According to ωB97M-V//ωB97X-D3(BJ), the gas-phase dissociative ionization e⁻ + Hf(SiH3)(NMe2)3 → Hf(SiH3)(NMe2)2⁺ + NMe2 + 2 e⁻ (remark: not checked against measurements) has a 0 K thermochemical limit for the reaction of 10.13 eV.
At the r2SCAN-D4//ωB97X-D3(BJ) level, the gas-phase dissociative ionization e⁻ + CrCpF → CrCp + F⁺ + 2 e⁻ (remark: not checked against measurements) shows a 0 K thermochemical limit for the reaction of 23.25 eV.
According to PBE0-D3(BJ)//ωB97X-D3(BJ), the gas-phase dissociative ionization e⁻ + Sn(iPr)(NMe2) → Sn(iPr) + NMe2⁺ (rearranged) + 2 e⁻ (remark: not checked against measurements) has a 0 K thermochemical limit for the reaction of 8.50 eV.
At the r2SCAN-D4//ωB97X-D3(BJ) level, the gas-phase ion-pair formation e⁻ + Mn(NH2)(CO)3 → Mn(CO)3⁺ + NH2⁻ + e⁻ (remark: not checked against measurements) shows a 0 K thermochemical limit for the reaction of 10.20 eV.